DFT (r2SCAN) run on Pt3Ga (Pm-3m, No. 221), on the lattice of Pt3Pb finished: density of states within about 0.2 eV of the Fermi level = 0.807 states/eV per atom, mean Fermi velocity = 3.202 10⁵ m/s
DFT (r2SCAN) run on In3Al2P2Bi3 (R3m, No. 160) finished: density of states within about 0.2 eV of the Fermi level = 0.067 states/eV per atom
HISS run on Heusler ZrNi2Al finished: density of states within about 0.2 eV of the Fermi level = 0.566 states/eV per atom, mean Fermi velocity = 4.467 10⁵ m/s
DFT (PBEsol) run on InGa2AlN2As2 (Pm, No. 6), on the lattice of InGa2AlN2P2 finished: density of states within about 0.2 eV of the Fermi level = 0.135 states/eV per atom
hybrid DFT (HSE06) run on MgSn5 (P-62m, No. 189) (remark: doubtful: differences from other cells or methods may come from unequal k-meshes, smearings or other settings) finished: density of states within about 0.2 eV of the Fermi level = 0.489 states/eV per atom
r²SCAN+D3(BJ)-ATM run on TaW6 (R-3m, No. 166) finished: density of states within about 0.2 eV of the Fermi level = 0.358 states/eV per atom
LDA+SOC run on MoGeO2 (C2/m, No. 12) (remark: doubtful) finished: density of states within about 0.2 eV of the Fermi level = 0.337 states/eV per atom
DFT (r2SCAN) run on Ga2AlNSb2 (P3m1, No. 156) finished: density of states within about 0.2 eV of the Fermi level = 0.177 states/eV per atom
r²SCAN+D3(BJ) run on AsP (P-3m1, No. 164), at 6 GPa finished: density of states within about 0.2 eV of the Fermi level = 0.150 states/eV per atom, mean Fermi velocity = 8.769 10⁵ m/s
DFT (LDA) run on Ga2GeTe4 (C2/m, No. 12) finished: density of states within about 0.2 eV of the Fermi level = 0.291 states/eV per atom
DFT (PBEsol) run on Rh3Sb (I4/mmm, No. 139) finished: density of states within about 0.2 eV of the Fermi level = 1.397 states/eV per atom, mean Fermi velocity = 2.345 10⁵ m/s, shear modulus (Hill average) = 74.28 GPa, Young's modulus (Hill average) = 201.6 GPa, elastic constant C11 = 297.4 GPa, elastic constant C12 = 207.7 GPa
MS2 run on WPt3 (I4/mmm), at 5 GPa finished: density of states within about 0.2 eV of the Fermi level = 0.679 states/eV per atom, mean Fermi velocity = 4.296 10⁵ m/s